Calculated properties

r2SCAN+U gives MgMnTi2O6 in #146 a largest atom-resolved magnetic moment of 4.14 μ_B, a μ_0M of 0.00 T and a magnetic energy difference ΔE = E_other − E_FM (lowest-energy other order) of -3 meV per magnetic atom.
HSE predicts that In4GeS4 in Pa-3 has a calculated direct gap E_g^dir of 2.02 eV.